{"formula": "Ti6InGaSe", "sg": "F-43m", "xc": "TM", "formation energy referenced to the Fm-3m phases of Ti6Ga2Se and Ti6In2Se [meV/atom]": 5.600}